When missing O atom with F added, near the boundary of amorphous ZrO2 on amorphous Al2O3 (0.1 Å from interface 1 on the amorphous Al2O3 side) is calculated with HSE06 hybrid DFT (remark: one site in one model; includes a wider rearrangement of the stack; a lower structure may be missing; not checked against measurements), the binding energy (positive if bound) relative to interstitial F 5.5 Å into the amorphous Al2O3, Fermi level at the VBM of amorphous ZrO2 is 2.55 eV and the fluorine binding energy with respect to interstitial F 5.5 Å into amorphous Al2O3 (positive = bound), Fermi level in the middle of the amorphous ZrO2 band gap is 1.77 eV. We ran HISS on substitutional Rh on the In site in indium(III) phosphide (InP) (total spin moment of 2 μB in the 0 charge state and 3 μB in the -1 charge state) (remark: the spin is unsure; such barriers missed their lab check, and real ones can be far lower) and found that its classical electron capture barrier at charge 0 from the configuration coordinate diagram is 0.57 eV, its Marcus electron-capture barrier, q = 0 is 0.58 eV and its activation barrier for capture of a hole at charge -1, Marcus model is 0.28 eV. When surface-bound atomic chlorine on tantalum (110) (1.6 Cl atoms per nm², energetically preferred site) is calculated with rev-vdW-DF2, the height of Cl relative to the top atomic plane of the clean surface is 1.86 Å, the shortest d(Cl–Ta) is 2.56 Å and the Bader charge on Cl is -0.70 e. When the product complex of the gas-phase ligand exchange SiF4 + Al(N(CH3)2)3 → SiF3N(CH3)2 + Al(N(CH3)2)2F (spin singlet) is calculated with ωB97M-V//ωB97X-D3(BJ) (remark: not checked against measurements), the relative enthalpy at 298 K (vs. separated reactants) is -154.9 kJ mol⁻¹. When an N atom (in C16H41N4Ta; bonded to H, 2 C and Ta; donating an H bond to O) of reacted Ta(NtBu)(NEt2)3 (turned into C16H41N4Ta (with H2 from the slab, on O)) on amorphous Al2O3 with 7.2 OH groups/nm² (surface concentration Γ = 0.45 nm⁻²) is calculated with HSE06 ΔSCF on r²SCAN+rVV10 geometries (remark: its lab check passed, but had no case like this; one small patch, and a learned potential made the glass; the surface is metastable, as it has a lower form; other products may be lower), the N 1s BE (vs. E_vac of the adsorbate-free surface, one-point calibration to experiment) is 404.32 eV. When substitutional N on the O site in bixbyite lanthana is calculated with r²SCAN with HSE06 band edges (remark: r2SCAN misplaces the host's 4f levels; a charge may not be stable; an unsure finite-size correction; the carriers may be the host's own; the host's gap may be too narrow; this method missed its lab check), the transition level ε(5+/4+) measured from the VBM is 0.29 eV and the transition level ε(5+/4+) measured down from the CBM is 4.64 eV. We ran r2SCAN meta-GGA on Ta-doped α-Ga2O3 (space group R-3c), 1.56% Ta on the Ga sublattice, 6.5×10²⁰ cm⁻³ (periodic neutral doping, host r2SCAN lattice, site symmetry 1, without spin-orbit coupling) (remark: the same calculation in HSE06 missed its lab check; another form is close in energy, and other methods may prefer it) and found that its calculated ΔE_g on doping (host-like band edges) is 0.044 eV. When near-interface Ga_Hf in an a-HfO2/a-InGaZnO4 stack (2.0 Å into the amorphous HfO2 from interface 2, at a site bonded to 6 O, Fermi level at the VBM of amorphous InGaZnO4, against α-Ga and hcp Hf) is calculated with r2SCAN meta-GGA (remark: one site in one model; not checked against measurements), the defect formation energy in charge state -1 is 7.63 eV. When gaseous InMe2(SiMe3) (name: dimethyl(trimethylsilyl)indium) is calculated with binary-encounter-Bethe (BEB) theory on Hartree-Fock orbitals with an ωB97M-V threshold (remark: this method missed its lab check), the peak value of the total electron ionisation cross-section Q_ion is 22.5 Å². We ran r²SCAN+rVV10 on a surface Ge atom (bonded to 2 Si and Ge, and to S of the adsorbate; 0.5 Å below the adsorbate-free surface's top heavy atom) beside reacted SF6 (split into F3S (on Ge), F (on Ge) and 2 × F (on Si)) on clean p(2×2)-reconstructed Si0.5Ge0.5(100) surface with asymmetric dimers (surface concentration Γ = 0.82 nm⁻²) (remark: one random arrangement of the alloy; other products may be lower) and found that its smallest bonded Ge–Si distance is 2.39 Å, its longest Ge-Si bond distance is 2.46 Å, its r(Ge-Ge) is 2.44 Å and its surface–adsorbate Ge–S bond length is 2.34 Å. We ran ωB97M-V/C-PCM//B3LYP-D4 on the Ge–Si oxidation reaction between ClO⁻ and the GeH2(OH)–SiH3 molecular cluster model of SiGe in aqueous solution (3 addl. explicit H2O, 1 M etchant, alt. path (not lowest found), stepwise oxidation) (remark: this method missed its lab check; only the oxidant's O transfer was searched, and its Cl transfer may be much faster; ωB97M-V's barriers for Ge and SiGe are far above those from measured etch rates) and found that its ΔG‡(25 °C, largest rise from reactants or any earlier minimum) is 40.5 kJ mol⁻¹. We ran harmonic transition-state theory on r²SCAN+rVV10//rev-vdW-DF2 on the surface reaction cyclo[C(CH3)(O)CHCHCHCH](a) → CH3C(O)CHCHCHCH(a) on the Pt(111) facet (remark: the same calculation in rev-vdW-DF2 missed its lab check on barriers) and found that its 200 °C forward rate constant, log10(k/s⁻¹) is 4.7, its 300 °C forward rate constant, log10(k/s⁻¹) is 6.3, its 400 °C forward rate constant, log10(k/s⁻¹) is 7.5 and its log10(k_rev/s⁻¹) at 300 °C is 1.5.